Calculated properties

diamond (C), complex formed by substitutional Al and substitutional Be, charge 0, spin 1/2, about Cs symmetry, nucleus: Al with 6 C at 1.87 to 2.22 Å and 1 Be at 1.94 Å, part of the defect, 1.97 Å from the atom with the most spin / DD-PBE0 on HSE06 geometries / local spin population from Voronoi analysis: 0.049 electrons
4H-SiC [P63mc], C on Si's site next to F on C's site, 4H polytype, charge 0, spin 1/2, on the hexagonal site of Si and the quasi-cubic site of C, about Cs symmetry, nucleus: Si with 4 C at 1.88 to 1.91 Å, 2.8 Å from the atom with the most spin, mean of 2 alike / DD-PBE0 on HSE06 geometries / local spin population from Voronoi analysis: 0.013 electrons
cassiterite (SnO₂), complex formed by a Ga substitutional on Sn and a Sb substitutional on Sn, charge +1, spin 1/2, about Cs symmetry, nucleus: Sn with 6 O at 2.07 Å, 4.66 Å from the atom with the most spin / PBEsol on HSE06 geometries / local spin population from Voronoi analysis: -0.001 electrons
HfZrO₄ [Pc], complex formed by a C substitutional on O and a C substitutional on O, polar orthorhombic phase, Hf and Zr in alternate (001) planes, charge +1, spin 1/2, on the O site with 2 Hf and 2 Zr at a mean 2.19 Å and the O site with 2 Hf and 2 Zr at a mean 2.19 Å, about C1 symmetry, nucleus: C with 1 C at 1.30 Å, 2 Zr at 2.24 to 2.28 Å and 2 Hf at 2.43 to 2.62 Å, part of the defect and with the most spin / r²SCAN on HSE06 geometries (remark: this charge is never the stable one) / local spin population from Voronoi analysis: 0.280 electrons
α-quartz SiO₂, complex formed by a C substitutional on O and a Na interstitial, charge 0, spin 1/2, about C1 symmetry, nucleus: Si with 3 O at 1.61 to 1.62 Å and 1 C at 1.82 Å, 1.82 Å from the atom with the most spin / PBEsol on HSE06 geometries / local spin population from Voronoi analysis: 0.015 electrons
m-HfO₂, complex formed by a Ba substitutional on Hf and a C substitutional on O, charge +1, spin 1/2, on the O site with 3 Hf at a mean 2.08 Å, about C1 symmetry, nucleus: Hf with 7 O at 2.03 to 2.24 Å and 1 C at 2.46 Å, 2.46 Å from the atom with the most spin / PBEsol on HSE06 geometries (remark: this charge is never the stable one) / local spin population from Voronoi analysis: 0.056 electrons
beta-Si₃N₄ [P6₃/m], complex formed by an Al substitutional on Si and a Hf substitutional on Si, charge 0, spin 1/2, about Cs symmetry, nucleus: Hf with 5 N at 1.97 to 2.78 Å, part of the defect, 2.02 Å from the atom with the most spin / r²SCAN on HSE06 geometries / local spin population from Voronoi analysis: -0.009 electrons
C-type Y₂O₃, complex formed by an Al substitutional on Y and an Al substitutional on Y, charge -1, spin 1/2, on the Y site with 6 O at a mean 2.28 Å and the Y site with 6 O at a mean 2.28 Å, about C1 symmetry, nucleus: Y with 6 O at 2.27 to 2.35 Å, 3.8 Å from the atom with the most spin / HSE06 hybrid DFT / local spin population from Voronoi analysis: 0.093 electrons / s-orbital spin population in the atom's PAW sphere: 0.005 electrons / net p-electron spin within the atom's projector augmented-wave sphere: 0.010 electrons / d-projected spin magnetization within the atom's PAW sphere: 0.046 electrons / atomic f spin population ρ_f (PAW sphere): 0.002 electrons
zinc-blende GaP [F-43m], Hf on Ga's site, charge -1, spin 1, about C3v symmetry, nucleus: Ga with 4 P at 2.34 to 2.37 Å, 3.88 Å from the atom with the most spin, mean of 3 alike / r²SCAN on HSE06 geometries / local spin population from Voronoi analysis: 0.022 electrons
baddeleyite (ZrO₂), complex formed by a Nb substitutional on Zr and a F interstitial, charge +1, spin 1/2, about C1 symmetry, nucleus: Nb with 7 O at 1.91 to 2.33 Å, part of the defect, 3.91 Å from the atom with the most spin / HSE06 hybrid DFT (remark: a lower, rearranged state exists) / local spin population from Voronoi analysis: 0.000 electrons
wurtzite AlN [P63mc], S on N's site next to Zr on Al's site, charge +1, spin 1/2, about Cs symmetry, nucleus: Zr with 4 N at 2.04 to 2.42 Å and 1 S at 2.44 Å, part of the defect and with the most spin / r²SCAN on HSE06 geometries / local spin population from Voronoi analysis: 0.569 electrons
HfSiO4 [I41/amd], Co on Hf's site, charge 0, spin 5/2, about Cs symmetry, nucleus: Co with 6 O at 1.98 to 2.12 Å, part of the defect and with the most spin / PBEsol on HSE06 geometries / local spin population from Voronoi analysis: 3.072 electrons